Simulation summary

Crystal  Case  Theory  Result
an isolated pair of neutral H and Ar atoms  lowest electronic state found, positive if the Ar end is positive  scalar-relativistic r2SCAN  μ(R = 0.05 Å) 0.56 D; μ(R = 0.07 Å) 0.93 D; μ(R = 0.1 Å) 1.28 D; μ(R = 0.125 Å) 1.36 D; μ(R = 0.15 Å) 1.33 D; μ(R = 0.2 Å) 1.23 D
gaseous Mg(allyl)2  name: bis(allyl)magnesium  ωB97M-V without VV10//ωB97X-D3(BJ)  dipole moment 0.63 D
single gas-phase pair of neutral Be and Zr atoms  μ < 0 if Zr is δ−, lowest-energy electronic solution found  scalar-relativistic r2SCAN  μ(R = 1.4 Å) 3.83 D; μ(R = 1.5 Å) 3.51 D; μ(R = 1.6 Å) 3.40 D; μ(R = 1.8 Å) 4.04 D; μ(R = 2 Å) 3.26 D; μ(R = 2.2 Å) 2.17 D
gaseous Co(dmae)2  dmae: 2-dimethylaminoethoxo  PBE0-D3(BJ)  dipole moment 0.02 D; highest occupied molecular orbital eigenvalue, ε_HOMO -5.16 eV; calculated HOMO/LUMO gap, ΔEH-L 4.97 eV; zero-point vibrational energy (ZPVE) 767.1 kJ/mol; S°_298 496 J/(mol K); harmonic wavenumber of the strongest infrared band 3016 1/cm
gaseous Al(C9H19N)(C3HF6O)3 (C9H19N has SMILES CC1(C)CCCC(C)(C)N1, C3HF6O has SMILES [O-]C(C(F)(F)F)C(F)(F)F)  from the crystal with space group P21/c, 4 formula units per primitive cell, hypothetical packing copied from the In analogue  rev-vdW-DF2  dipole moment 8.32 D; mean Al–O bond distance 1.742 Å; mean Al–N bond distance 2.014 Å
single gas-phase pair of neutral Pd and Ta atoms  μ < 0 if Ta is δ−, lowest-energy electronic solution found  scalar-relativistic r2SCAN  μ(R = 0.9 Å) 2.89 D; μ(R = 1 Å) 2.89 D; μ(R = 1.1 Å) 2.79 D; μ(R = 1.2 Å) 1.88 D; μ(R = 1.3 Å) 1.02 D; μ(R = 1.4 Å) 1.11 D
gaseous Hf(iPr)(OMe)3  -  PBE0-D3(BJ)  dipole moment 1.82 D; highest occupied molecular orbital eigenvalue, ε_HOMO -6.23 eV; calculated HOMO/LUMO gap, ΔEH-L 5.89 eV; zero-point vibrational energy (ZPVE) 566.2 kJ/mol; S°_298 576 J/(mol K); harmonic wavenumber of the strongest infrared band 1224 1/cm
gaseous ScCl2(OEt)  -  PBE0-D3(BJ)  dipole moment 3.56 D; highest occupied molecular orbital eigenvalue, ε_HOMO -8.49 eV; calculated HOMO/LUMO gap, ΔEH-L 6.03 eV; zero-point vibrational energy (ZPVE) 190.3 kJ/mol; S°_298 415 J/(mol K); harmonic wavenumber of the strongest infrared band 1204 1/cm
single gas-phase pair of neutral Ne and Ge atoms  μ < 0 if Ge is δ−, lowest-energy electronic solution found  scalar-relativistic r2SCAN  μ(R = 1 Å) -4.11 D; μ(R = 1.1 Å) -4.02 D; μ(R = 1.2 Å) -3.87 D; μ(R = 1.3 Å) -3.64 D; μ(R = 1.4 Å) -3.35 D; μ(R = 1.5 Å) -3.03 D
gaseous Hf(OH)4  name: tetrahydroxohafnium  ωB97M-V without VV10//ωB97X-D3(BJ)  dipole moment 0.11 D
single gas-phase pair of neutral Fe and Tl atoms  μ < 0 if Tl is δ−, lowest-energy electronic solution found  scalar-relativistic r2SCAN  μ(R = 2.4 Å) 0.07 D
gaseous Ga(SiCl3)Cl2  -  PBE0-D3(BJ)  dipole moment 1.22 D; highest occupied molecular orbital eigenvalue, ε_HOMO -8.62 eV; calculated HOMO/LUMO gap, ΔEH-L 6.15 eV; zero-point vibrational energy (ZPVE) 23.3 kJ/mol; S°_298 454 J/(mol K); harmonic wavenumber of the strongest infrared band 597 1/cm
single gas-phase pair of neutral B and Sb atoms  μ < 0 if Sb is δ−, lowest-energy electronic solution found  scalar-relativistic r2SCAN  μ(R = 0.4 Å) -1.61 D; μ(R = 0.45 Å) -1.84 D; μ(R = 0.5 Å) -1.32 D; μ(R = 0.6 Å) -0.59 D; μ(R = 0.7 Å) -0.04 D; μ(R = 0.8 Å) 0.49 D
gaseous In(HCOO)F2  -  ωB97X-D3(BJ)  dipole moment 3.14 D
gaseous Si(NMe2)3(StBu)  -  PBE0-D3(BJ)  dipole moment 1.65 D; highest occupied molecular orbital eigenvalue, ε_HOMO -5.97 eV; calculated HOMO/LUMO gap, ΔEH-L 5.70 eV; zero-point vibrational energy (ZPVE) 982.4 kJ/mol; S°_298 620 J/(mol K); harmonic wavenumber of the strongest infrared band 2982 1/cm
single gas-phase pair of neutral Y and Ta atoms  μ < 0 if Ta is δ−, lowest-energy electronic solution found  scalar-relativistic r2SCAN  μ(R = 1.4 Å) -0.56 D; μ(R = 1.5 Å) -0.82 D; μ(R = 1.6 Å) -1.19 D; μ(R = 1.8 Å) -2.23 D; μ(R = 2 Å) -3.82 D; μ(R = 2.2 Å) -3.61 D